Computed values

PTaC2 (R3m), (11-20) face, 6.1 Å thick film | PBEsol (remark: doubtful: the cells may differ in a second way, such as a distortion that only some of them made, so their differences needn't come from the stated change) | average nearest-neighbor distance ⟨dNN⟩: 1.870 Å | minimum nearest-neighbour distance: 1.780 Å
Mg2STe (Pmn21) | PBEsol | direction-averaged optical dielectric constant: 5.136 | long-wavelength refractive index n∞ averaged over polarisation directions: 2.266
α-tin(II) oxide, 2D sheet, N = 2 layers | LDA | electron affinity: 3.72 eV; vs observed: SnO (P4/nmm): electron affinity 3.8 eV (printed film about 4 nm thick, UPS)
rutile GeO2 (P42/mnm), Al substituting for Ge, 1 in 8 | PBE+D3 (remark: doubtful: it includes the strain energy of another functional's geometry) | substitution energy E_sub: -2.24 eV